Crystal, Space group, System, Theory, Largest on-site spin moment [μ_B]
AgCrSeTe, R3m, +3% biaxial strain in the (0001) plane, PBE, 2.814
NaCrO₂, C2/m, -, PBEsol, 2.933
LaCeBr₆, P6̄, under uniaxial strain of +1% in the [112̄0] direction, PBE+D3(BJ)+U, 0.990
scheelite-type CeAsO₄, -, -, r2SCAN, 0.960